Computed values

[r²SCAN] amorphous InGaZnO4 of low density (4.75 g/cm³), In atom (bonded to 5 O; 3.36 Å from the defect) at an O vacancy (charge +2; the missing O was bonded to 2 Ga and 2 Zn; nearest metals Ga at 1.7 Å, Zn at 2.1 Å, Ga at 2.5 Å, Zn at 2.7 Å and Ga at 3.1 Å) (remark: not checked against measurements; a learned potential made the glass; includes a lasting rearrangement of the glass; without the cell's charged background, about 0.2 eV higher per unit of positive charge; with the core hole its sign may differ): initial-state In 1s binding-energy shift (relative to its element's mean in the defect-free film) = 0.47 eV, initial-state In 1s binding-energy shift (relative to the same atom without the defect) = 0.09 eV
[r²SCAN] amorphous phase of In-Ga-Zn-O with 2:1:1 cation stoichiometry, In atom (bonded to 5 O; to 4 O without the defect; 3.99 Å from the defect) at an O vacancy with one H 2.6 Å away (charge -1; as H on metal; the missing O was bonded to 2 In and 2 Zn; the metals nearest to the vacant site are Zn at 1.6 Å, In at 1.9 Å, In at 2.1 Å, Zn at 2.5 Å and Zn at 3.5 Å) (remark: not checked against measurements; a learned potential made the glass; metals trap two of the electrons, and in HSE06 such forms are almost never as stable as charge +1; without the cell's charged background, about 0.2 eV higher per unit of positive charge; with the core hole its sign may differ): initial-state In 1s binding-energy shift (relative to its element's mean in the defect-free film) = 0.27 eV, initial-state In 1s binding-energy shift (relative to the same atom without the defect) = -0.46 eV
[r²SCAN] amorphous phase of In-Ga-Zn-O with 2:3:1 cation stoichiometry, In atom (bonded to 5 O; 3.86 Å from the defect) at an O vacancy (charge +2; the missing O was bonded to 2 Ga and 1 Zn; nearest metals Zn at 2.2 Å, In at 2.5 Å, Ga at 2.7 Å, Ga at 3.0 Å and Zn at 3.2 Å) (remark: not checked against measurements; a learned potential made the glass; without the cell's charged background, about 0.2 eV higher per unit of positive charge; with the core hole its sign may differ): initial-state In 1s binding-energy shift (relative to its element's mean in the defect-free film) = 0.14 eV, initial-state In 1s binding-energy shift (relative to the same atom without the defect) = 0.20 eV
[r²SCAN] non-crystalline In-Zn oxide of metal composition In:Zn = 5:1, In atom (bonded to 4 O and 1 H; to 5 O without the defect; 2.24 Å from the defect) at an O vacancy holding one H (charge +1; as H on metal; the missing O was bonded to 4 In; nearest metals In at 2.0 Å, In at 2.4 Å, In at 2.4 Å, In at 2.9 Å and In at 3.4 Å) (remark: not checked against measurements; a learned potential made the glass; without the cell's charged background, about 0.2 eV higher per unit of positive charge; with the core hole its sign may differ): initial-state In 1s binding-energy shift (relative to its element's mean in the defect-free film) = 0.32 eV, initial-state In 1s binding-energy shift (relative to the same atom without the defect) = 0.43 eV
[r²SCAN] non-crystalline In-Zn oxide of metal composition In:Zn = 2:1, In atom (bonded to 6 O; 2.74 Å from the defect) at interstitial H (charge +1; as a hydroxyl; nearest metals Zn at 2.4 Å, Zn at 2.6 Å, In at 2.7 Å, In at 2.9 Å and In at 2.9 Å) (remark: not checked against measurements; a learned potential made the glass; without the cell's charged background, about 0.2 eV higher per unit of positive charge; with the core hole its sign may differ): initial-state In 1s binding-energy shift (relative to its element's mean in the defect-free film) = -0.14 eV, initial-state In 1s binding-energy shift (relative to the same atom without the defect) = 0.26 eV
[r²SCAN] amorphous In-Ga oxide (In:Ga = 1:5), In atom (bonded to 6 O; 3.90 Å from the defect) at an O vacancy (charge 0; the missing O was bonded to 3 Ga; nearest metals Ga at 1.9 Å, Ga at 2.2 Å, Ga at 2.4 Å, Ga at 2.6 Å and Ga at 3.9 Å) (remark: not checked against measurements; a learned potential made the glass; with the core hole its sign may differ): initial-state In 1s binding-energy shift (relative to its element's mean in the defect-free film) = -0.02 eV, initial-state In 1s binding-energy shift (relative to the same atom without the defect) = 0.17 eV
[r²SCAN] amorphous phase of In-Ga-Zn-O with 3:2:1 cation stoichiometry, In atom (bonded to 6 O and 1 H; to 6 O without the defect; 2.26 Å from the defect) at interstitial H (charge -1; as H on metal; nearest metals Ga at 1.6 Å, In at 2.3 Å, Zn at 2.7 Å, In at 2.8 Å and In at 3.3 Å) (remark: not checked against measurements; a learned potential made the glass; usually not the lowest form at this charge; without the cell's charged background, about 0.2 eV higher per unit of positive charge; with the core hole its sign may differ): initial-state In 1s binding-energy shift (relative to its element's mean in the defect-free film) = 0.32 eV, initial-state In 1s binding-energy shift (relative to the same atom without the defect) = 0.14 eV
[r²SCAN] non-crystalline In-Ga oxide of metal composition In:Ga = 3:1, In atom (bonded to 6 O; 3.79 Å from the defect) at interstitial H (charge +1; as a hydroxyl; nearest metals In at 2.4 Å, In at 2.4 Å, In at 2.8 Å, In at 2.9 Å and In at 2.9 Å) (remark: not checked against measurements; a learned potential made the glass; without the cell's charged background, about 0.2 eV higher per unit of positive charge; with the core hole its sign may differ): initial-state In 1s binding-energy shift (relative to its element's mean in the defect-free film) = -0.07 eV, initial-state In 1s binding-energy shift (relative to the same atom without the defect) = 0.15 eV
[r²SCAN] amorphous In-Zn oxide (In:Zn = 1:2), In atom (bonded to 6 O; 3.69 Å from the defect) at an O vacancy holding two H (charge 0; as two H on metals; the missing O was bonded to 2 In and 2 Zn; nearest metals In at 2.1 Å, Zn at 2.2 Å, Zn at 2.4 Å, In at 2.8 Å and Zn at 3.0 Å) (remark: not checked against measurements; a learned potential made the glass; includes a lasting rearrangement of the glass; with the core hole its sign may differ): initial-state In 1s binding-energy shift (relative to its element's mean in the defect-free film) = 0.01 eV, initial-state In 1s binding-energy shift (relative to the same atom without the defect) = 0.07 eV
[r²SCAN] amorphous phase of In-Ga-Zn-O with 2:1:3 cation stoichiometry, In atom (bonded to 6 O; 3.19 Å from the defect) at interstitial H (charge +1; as a hydroxyl; nearest metals Zn at 2.5 Å, Zn at 2.5 Å, Zn at 2.6 Å, In at 2.7 Å and In at 3.2 Å) (remark: not checked against measurements; a learned potential made the glass; includes a lasting rearrangement of the glass; without the cell's charged background, about 0.2 eV higher per unit of positive charge; with the core hole its sign may differ): initial-state In 1s binding-energy shift (relative to its element's mean in the defect-free film) = 0.31 eV, initial-state In 1s binding-energy shift (relative to the same atom without the defect) = 0.23 eV
[r²SCAN] amorphous In-Ga-Zn oxide (In:Ga:Zn = 1:1:2), In atom (bonded to 6 O; 3.66 Å from the defect) at interstitial H (charge -1; as H on metal; nearest metals Zn at 1.7 Å, Zn at 1.8 Å, Zn at 2.8 Å, Zn at 3.0 Å and In at 3.0 Å) (remark: not checked against measurements; a learned potential made the glass; usually not the lowest form at this charge; without the cell's charged background, about 0.2 eV higher per unit of positive charge; with the core hole its sign may differ): initial-state In 1s binding-energy shift (relative to its element's mean in the defect-free film) = 0.04 eV, initial-state In 1s binding-energy shift (relative to the same atom without the defect) = 0.01 eV
[r²SCAN] non-crystalline In-Ga oxide of metal composition In:Ga = 1:2, In atom (bonded to 5 O; 3.85 Å from the defect) at interstitial H (charge -1; as a hydroxyl; nearest metals Ga at 2.5 Å, Ga at 2.6 Å, In at 2.7 Å, In at 3.2 Å and Ga at 3.2 Å) (remark: not checked against measurements; a learned potential made the glass; metals trap two of the electrons, and in HSE06 such forms are almost never as stable as charge +1; without the cell's charged background, about 0.2 eV higher per unit of positive charge; with the core hole its sign may differ): initial-state In 1s binding-energy shift (relative to its element's mean in the defect-free film) = 0.20 eV, initial-state In 1s binding-energy shift (relative to the same atom without the defect) = 0.07 eV
[r²SCAN] amorphous phase of In-Ga-Zn-O with 5:1:3 cation stoichiometry, In atom (with a share of the trapped electrons; neighbours O at 2.14, 2.19, 2.24 and 2.25 Å; nearest metal In at 2.91 Å; 2.26 Å from the defect) at an O vacancy holding one H (charge -1; as H on metal; the missing O was bonded to 2 In and 2 Zn; nearest metals Zn at 1.7 Å, Zn at 2.0 Å, In at 2.3 Å, In at 2.4 Å and Ga at 3.5 Å) (remark: not checked against measurements; a learned potential made the glass; it may ionize in a larger cell; metals trap two of the electrons, and in HSE06 such forms are almost never as stable as charge +1; without the cell's charged background, about 0.2 eV higher per unit of positive charge; with the core hole its sign may differ): initial-state In 1s binding-energy shift (relative to its element's mean in the defect-free film) = 0.43 eV, initial-state In 1s binding-energy shift (relative to the same atom without the defect) = 0.11 eV
[r²SCAN] non-crystalline In-Ga oxide of metal composition In:Ga = 2:1, In atom (bonded to 6 O; to 5 O without the defect; 2.76 Å from the defect) at interstitial H (charge +1; as a hydroxyl; nearest metals In at 2.3 Å, In at 2.5 Å, In at 2.8 Å, In at 2.8 Å and In at 2.8 Å) (remark: not checked against measurements; a learned potential made the glass; without the cell's charged background, about 0.2 eV higher per unit of positive charge; with the core hole its sign may differ): initial-state In 1s binding-energy shift (relative to its element's mean in the defect-free film) = 0.22 eV, initial-state In 1s binding-energy shift (relative to the same atom without the defect) = -0.07 eV
[r²SCAN] amorphous phase of In-Ga-Zn-O with 3:1:2 cation stoichiometry, In atom (bonded to 6 O; 2.69 Å from the defect) at interstitial H (charge -1; as a hydroxyl; nearest metals Ga at 2.3 Å, Zn at 2.6 Å, In at 2.7 Å, Ga at 2.8 Å and In at 2.8 Å) (remark: not checked against measurements; a learned potential made the glass; it may ionize in a larger cell; metals trap two of the electrons, and in HSE06 such forms are almost never as stable as charge +1; without the cell's charged background, about 0.2 eV higher per unit of positive charge; with the core hole its sign may differ): initial-state In 1s binding-energy shift (relative to its element's mean in the defect-free film) = -0.05 eV, initial-state In 1s binding-energy shift (relative to the same atom without the defect) = 0.17 eV
[r²SCAN] amorphous phase of In-Ga-Zn-O with 1:4:1 cation stoichiometry, In atom (with a share of the trapped electrons; neighbours O at 2.08, 2.11, 2.26 and 2.34 Å; nearest metal Ga at 2.62 Å; 5.64 Å from the defect) at interstitial H (charge -1; as a hydroxyl; nearest metals Zn at 2.4 Å, Ga at 2.4 Å, Ga at 2.4 Å, Ga at 2.5 Å and Ga at 2.7 Å) (remark: not checked against measurements; a learned potential made the glass; metals trap two of the electrons, and in HSE06 such forms are almost never as stable as charge +1; includes a lasting rearrangement of the glass; without the cell's charged background, about 0.2 eV higher per unit of positive charge; with the core hole its sign may differ): initial-state In 1s binding-energy shift (relative to its element's mean in the defect-free film) = -0.17 eV, initial-state In 1s binding-energy shift (relative to the same atom without the defect) = 0.04 eV